First-principles data

| Crystal | System | Functional | Remark | TS Ta···F distance (bond cleavage) [angstrom] | Transition-state imaginary-mode wavenumber with immobile slab atoms, sign dropped [cm⁻¹] | net atomic Bader charges summed over the adsorbate in the transition state [e] | ZPE correction to the forward barrier [eV] |
|---|---|---|---|---|---|---|---|
| the reaction TaF5* → TaF4* + F* on Al-terminated Al3Ta(110) precovered with 17.2 H per nm² | 1.4 nm² cell | rev-vdW-DF2 | the surface itself rearranges; the search may have missed a lower arrangement of the layer; may include a further rebuilding of the surface | 2.74 | 28 | -0.42 | 0.00 |